Computed values

We ran r2SCAN on MgMn4BeAs4 (P-4m2) and found that its D_calc is 4.64 g/cm3, its energy relative to competing phases is 55 meV per atom and its cohesive energy of the solid is 3.41 eV per atom.
We ran r2SCAN on Zr5IrC3 (#123) and found that its atomic volume is 15.4 Å^3/atom.
We ran r2SCAN on ordered Cs0.2Rb0.8Br (#63) and found that its total magnetic moment per atom is 0.00 μB per atom.
When MgMnNi3Cu (#160) is calculated with r2SCAN, the total magnetic moment per atom is 0.88 μB per atom.